DFT results

Within DFT (LDA), a Vac<sub>Si</sub><sup>0</sup> center (4-fold site) in Ga<sub>4</sub>ZnBa<sub>2</sub>Si<sub>3</sub> [P-4m2, #115] (30-atom cell) is found to have a D(E) averaged from about 0.4 eV below to about 0.4 eV above E<sub>F</sub> of 0.301 states/eV per atom.
Within HISS, In<sub>2</sub>Sc<sub>2</sub>La<sub>2</sub>O [I4/mmm, #139] is found to have a D(E) averaged from about 0.4 eV below to about 0.4 eV above E<sub>F</sub> of 0.319 states/eV per atom.
C54 TiSi<sub>2</sub> was studied in DFT (LDA), where its D(E) averaged from about 0.4 eV below to about 0.4 eV above E<sub>F</sub> equals 0.379 states/eV per atom.
CoInF<sub>6</sub> [R-3, #148] was studied in MS-PBEl (remark: doubtful: the cells may differ in a second way, such as a distortion that only some of them made, so their differences needn't come from the stated change), where its D(E) averaged from about 0.4 eV below to about 0.4 eV above E<sub>F</sub> equals 0.519 states/eV per atom.
A Pb<sub>Ag</sub> center in IrAg<sub>2</sub>F<sub>6</sub> [P-31m, #162] (16.7% Pb) was studied in DFT (r2SCAN) (remark: doubtful: the cells may differ in a second way, such as a distortion that only some of them made, so their differences needn't come from the stated change), where its D(E) averaged from about 0.4 eV below to about 0.4 eV above E<sub>F</sub> equals 0.365 states/eV per atom and its near-E<sub>F</sub> spin polarization equals -66.07 %.
NiNb<sub>3</sub>Se<sub>6</sub> [P6<sub>3</sub>22, #182] was studied in BEEF-vdW (remark: not the ground state), where its D(E) averaged from about 0.4 eV below to about 0.4 eV above E<sub>F</sub> equals 0.600 states/eV per atom, its near-E<sub>F</sub> spin polarization equals -2.23 % and its maximum site-projected spin moment equals 0.815 μ_B.
Within rMS-RPBEl, a Zr<sub>Ni</sub><sup>0</sup> center (6-fold site) in Ni<sub>8</sub>ZrLaB<sub>2</sub> [P6/mmm, #191] (36-atom cell) is found to have a D(E) averaged from about 0.4 eV below to about 0.4 eV above E<sub>F</sub> of 0.560 states/eV per atom.
A neutral Si vacancy (next to 3 Au) in Y2AuCuSi2 [P-6m2] (24-atom cell) was studied in DFT-PBEsol, where its D(E) averaged from about 0.4 eV below to about 0.4 eV above E<sub>F</sub> equals 0.504 states/eV per atom.
GaZr<sub>4</sub>Hf<sub>2</sub>Sb<sub>2</sub> [Amm2, #38] was studied in optB86b-vdW, where its D(E) averaged from about 0.4 eV below to about 0.4 eV above E<sub>F</sub> equals 0.456 states/eV per atom.
A Se<sub>O</sub> center in rutile VO<sub>2</sub> [P4<sub>2</sub>/mnm, #136] (6.25% Se) was studied in r2SCAN+rVV10, where its D(E) averaged from about 0.4 eV below to about 0.4 eV above E<sub>F</sub> equals 0.209 states/eV per atom, its near-E<sub>F</sub> spin polarization equals 98.81 %, its cell spin magnetic moment equals 8 μ_B and its maximum site-projected spin moment equals 1.121 μ_B.
A Sb<sub>Se</sub> center (site 4 of 5) in VMo<sub>3</sub>S<sub>3</sub>Se<sub>5</sub> [P3m1, #156] (1 in 15) was studied in r2SCAN+D3(BJ), where its D(E) averaged from about 0.4 eV below to about 0.4 eV above E<sub>F</sub> equals 0.292 states/eV per atom and its maximum site-projected spin moment equals 1.002 μ_B.
RuPtNi3Al5 [P4mm] was studied in r2SCAN+rVV10, where its D(E) averaged from about 0.4 eV below to about 0.4 eV above E<sub>F</sub> equals 0.402 states/eV per atom.
GaPt<sub>3</sub>O<sub>8</sub> [R-3m, #166] was studied in DFT (LDA), where its D(E) averaged from about 0.4 eV below to about 0.4 eV above E<sub>F</sub> equals 0.588 states/eV per atom.
An Ag<sub>Ca</sub><sup>0</sup> center in Al<sub>4</sub>Ga<sub>3</sub>AgCa<sub>2</sub> [P-4m2, #115] (30-atom cell) was studied in hybrid DFT (HSE06), where its D(E) averaged from about 0.4 eV below to about 0.4 eV above E<sub>F</sub> equals 0.226 states/eV per atom.
Within DFT (r2SCAN), a neutral Sn interstitial in Ag6InSn [P-6m2] (24-atom cell) (remark: doubtful) is found to have a D(E) averaged from about 0.4 eV below to about 0.4 eV above E<sub>F</sub> of 0.258 states/eV per atom.
CdZnAg<sub>4</sub>Ge<sub>2</sub>Se<sub>6</sub>Te<sub>2</sub> [Pm, #6] was studied in DFT (LDA), where its D(E) averaged from about 0.4 eV below to about 0.4 eV above E<sub>F</sub> equals 0.297 states/eV per atom.
Within DFT (r2SCAN), Al<sub>3</sub>Ag<sub>4</sub> [Immm, #71] is found to have a D(E) averaged from about 0.4 eV below to about 0.4 eV above E<sub>F</sub> of 0.252 states/eV per atom.
A neutral Al-on-Cu antisite in ScCu2Al [Fm-3m] (32-atom cell) was studied in DFT (r2SCAN), where its D(E) averaged from about 0.4 eV below to about 0.4 eV above E<sub>F</sub> equals 0.298 states/eV per atom.
Co3PdNi [Cmcm] was studied in DFT-PBEsol, where its D(E) averaged from about 0.4 eV below to about 0.4 eV above E<sub>F</sub> equals 0.994 states/eV per atom, its near-E<sub>F</sub> spin polarization equals -59.10 % and its maximum site-projected spin moment equals 1.801 μ_B.
Within GAM, a Cs<sub>Ba</sub> center in Sn<sub>3</sub>CuPd<sub>4</sub>Ba<sub>2</sub> [P-4m2, #115] (1 in 8) is found to have a D(E) averaged from about 0.4 eV below to about 0.4 eV above E<sub>F</sub> of 0.581 states/eV per atom.
A Vac<sub>Cu</sub><sup>0</sup> center (site 3 of 3) in Cu<sub>3</sub>Ni [C2/m, #12] (32-atom cell) was studied in hybrid DFT (HSE06), where its D(E) averaged from about 0.4 eV below to about 0.4 eV above E<sub>F</sub> equals 0.241 states/eV per atom.
Within DFT (LDA), a Se<sub>S</sub> center (3-fold site) in Bi<sub>3</sub>S<sub>4</sub> [R-3m, #166] (1 in 16) is found to have a D(E) averaged from about 0.4 eV below to about 0.4 eV above E<sub>F</sub> of 0.357 states/eV per atom.
Within r2SCAN+D3(BJ), a Vac<sub>Se</sub><sup>0</sup> center in ZrScPSe [R3m, #160] (52-atom cell) is found to have a D(E) averaged from about 0.4 eV below to about 0.4 eV above E<sub>F</sub> of 0.360 states/eV per atom.
A Cl<sub>V</sub> center (site 3 of 3) in V<sub>5</sub>S<sub>8</sub> [C2/m, #12] (1 in 10) was studied in DFT (r2SCAN), where its D(E) averaged from about 0.4 eV below to about 0.4 eV above E<sub>F</sub> equals 0.355 states/eV per atom, its near-E<sub>F</sub> spin polarization equals 96.26 %, its cell spin magnetic moment equals 14 μ_B and its maximum site-projected spin moment equals 1.836 μ_B.
ScSrSb [P4/nmm, #129] was studied in MS-B86bl, where its D(E) averaged from about 0.4 eV below to about 0.4 eV above E<sub>F</sub> equals 0.985 states/eV per atom.
A Nb<sub>Zr</sub> center in Ni<sub>2</sub>ZrSi<sub>2</sub> [I4/mmm, #139] (1 in 5) was studied in HISS, where its D(E) averaged from about 0.4 eV below to about 0.4 eV above E<sub>F</sub> equals 0.362 states/eV per atom.
Within DFT (r2SCAN), a Ge<sub>Ni</sub> center in CuAl2-type NiTa<sub>2</sub> (12.5% Ge) is found to have a D(E) averaged from about 0.4 eV below to about 0.4 eV above E<sub>F</sub> of 0.798 states/eV per atom.
Bi substituting for Sn (site 7 of 8) in Sn8Ge3Si5 [Pm] (1 in 16) was studied in vdW-DF2, where its D(E) averaged from about 0.4 eV below to about 0.4 eV above E<sub>F</sub> equals 0.163 states/eV per atom.
A Zr<sub>Hf</sub><sup>0</sup> center in Ti<sub>2</sub>ZrHfSi<sub>8</sub> [Pmm2, #25] (48-atom cell) was studied in DFT (r2SCAN), where its D(E) averaged from about 0.4 eV below to about 0.4 eV above E<sub>F</sub> equals 0.255 states/eV per atom.
Within DFT-PBEsol, a Sc<sub>Ta</sub> center in WTa [P4/nmm, #129] (1 in 16) is found to have a D(E) averaged from about 0.4 eV below to about 0.4 eV above E<sub>F</sub> of 0.765 states/eV per atom.
Within DFT (r2SCAN), a Fe<sub>Pt</sub> center (next to 6 Zn) in Zn<sub>5</sub>Pt<sub>5</sub>La<sub>2</sub> [Pmmm, #47] (1 in 10) is found to have a D(E) averaged from about 0.4 eV below to about 0.4 eV above E<sub>F</sub> of 0.486 states/eV per atom, a near-E<sub>F</sub> spin polarization of -8.56 %, a cell spin magnetic moment of 3.005 μ_B and a maximum site-projected spin moment of 3.149 μ_B.
Within r2SCAN+rVV10, a Mn<sub>Sc</sub> center in Pt<sub>9</sub>CrSc<sub>2</sub> [P4/mmm, #123] (1 in 4) is found to have a D(E) averaged from about 0.4 eV below to about 0.4 eV above E<sub>F</sub> of 0.808 states/eV per atom, a near-E<sub>F</sub> spin polarization of 27.26 %, a cell spin magnetic moment of 9.923 μ_B and a maximum site-projected spin moment of 4.210 μ_B.